Task: estimate the PBE0-D3(BJ)//ωB97X-D3(BJ) result for the gas-phase dissociative electron attachment e⁻ + PbH3 → PbH2⁻ + H (remark: not checked against measurements).
Answer: reaction threshold energy from thermochemistry at 0 K 0.28 eV